* ordered Si0.5Sn0.5 [F-43m], +2% strain along the [111] axis, no transverse cell relaxation: rSCAN hole mass (harmonic mean over directions) 0.092 m_e, energy relative to the unstrained cell 4.423 meV/atom, uniaxial stress, positive in tension 2.551 GPa
* Sc2InN3 [Immm], uniaxially strained by -1% along [010]: DFT (LDA) (remark: doubtful) hole mass (harmonic mean over directions) 0.475 m_e
* Al4PAs2Sb [Aem2]: DFT-PBE (remark: doubtful) hole mass (harmonic mean over directions) 0.247 m_e
* ZnCdW2O8 [P2]: DFT-r2SCAN (remark: doubtful) hole mass (harmonic mean over directions) 1.117 m_e
* Ba2LaNbO6 [C2/m], ε_biax = -1.5% in the (010) plane: AM05 hole mass (harmonic mean over directions) 1.522 m_e
* Zr3GeO8 [Pmm2]: DFT-PBEsol (remark: doubtful) hole mass (harmonic mean over directions) 2.130 m_e
* ordered YIn1.5Al0.5N3 [Cm]: DFT (LDA) (remark: doubtful) hole mass (harmonic mean over directions) 0.727 m_e
* silica (SiO2) [Cc], under 4 GPa: RPBE (remark: doubtful) hole mass (harmonic mean over directions) 2.893 m_e
* ordered InGa0.5Al0.5O3 [P-6m2], ε_biax = -2.25% in the (0001) plane: PBE+D3 (remark: doubtful) hole mass (harmonic mean over directions) 2.168 m_e
* ZrSi3C4 [P3m1]: DFT-PBEsol hole mass (harmonic mean over directions) 0.213 m_e
* ordered Sr0.5Ca0.5O [P-6m2], uniaxially strained by -1% along [1-100]: DFT-PBEsol hole mass (harmonic mean over directions) 0.772 m_e, energy relative to the unstrained cell 0.727 meV/atom, uniaxial stress, positive in tension -1.399 GPa
* cadmium gallate spinel: LAK hole mass (harmonic mean over directions) 1.535 m_e
* Ge2Y2Te5 [P-3m1]: DFT-PBE hole mass (harmonic mean over directions) 0.614 m_e
* Ga2B4N3P3 [Amm2]: PBE+D3(BJ) hole mass (harmonic mean over directions) 0.640 m_e
* K2LiVS4 [Fddd]: DFT-PBEsol hole mass (harmonic mean over directions) 1.893 m_e
* CaZn3O4 [R3m], -3.6% uniaxial strain along [11-20]: DFT-PBE hole mass (harmonic mean over directions) 1.101 m_e